First-principles data

Q: What does r2SCAN give for Ge in Si(001) (strain +3.5%, Δμ_Cl = −0.04 eV)?
A: The surface energy (E_surf) is 0.419 J m-2, the surface-clearing potential is -1.02 eV, the distance to the nearest phase transition is 0.96 eV and the ΔE (segregation) is -0.0371 eV.

Q: What does r2SCAN give for As in Ge(001) (strain +1%, Δμ_Sb = −0.05 eV)?
A: The surface energy (E_surf) is 0.283 J m-2, the mean surface stress is 0.268 N/m, the distance to the nearest phase transition is 0.78 eV and the ΔE (segregation) is -0.702 eV.

Task: estimate the VASP (PBE) result for Ge in Si(001) (strain −3.7%, Δμ_H = −0.12 eV).
Answer: surface energy (E_surf) 0.340 J m-2, surface-clearing potential -0.905 eV, mean surface stress 0.858 N/m, distance to the nearest phase transition 0.056 eV and ΔE (segregation) -0.0333 eV